Simulation summary

γ-titanium aluminide, Ti(Al)^0 defect, supercell size: 32 atoms, chemical potential limit: Al-rich | r2SCAN | formation energy: 2.1 eV
ZrBaGeO5 (C2/c), H(i)^0 defect, pure-element reservoirs, 32-atom supercell | HSE06 (remark: doubtful: it includes the strain energy of another functional's geometry) | formation energy: 2.3 eV
Pd2IrMg6 (P-3m1), Va(Mg)^0 defect (next to 3 Ir, 7 Mg and 4 Pd), pure-element reservoirs, 36-atom supercell | rev-vdW-DF2 (remark: doubtful: it includes the strain energy of another functional's geometry) | formation energy: -0.1 eV
Sn3Ge5Se3Te5 (Pm), Sn(i)^0 defect, pure-element reservoirs, 32-atom supercell | optB88-vdW (remark: doubtful: it includes the strain energy of another functional's geometry) | formation energy: 1.9 eV
GeGa4Se7 (Pc), neutral Ge vacancy, 48-atom cell, from the pure elements | LDA (remark: doubtful: it includes the strain energy of another functional's geometry) | formation energy: 2.0 eV
Ga3IrTa2 (P63/mmc), Va(Ga)^0 defect, pure-element reservoirs, 36-atom supercell | PBEsol | formation energy: 1.5 eV
Sr4PtPd5P6 (Immm), neutral Pd vacancy (site 3 of 3), 32-atom cell, from the pure elements | HSE06 (remark: doubtful: it includes the strain energy of another functional's geometry) | formation energy: 1.4 eV
Ru5Si3 (P63/mcm), Va(Ru)^0 defect (14-fold site), supercell size: 32 atoms, chemical potential limit: Ru-rich | PET-OMat-S (machine-learned potential) | formation energy: 0.0 eV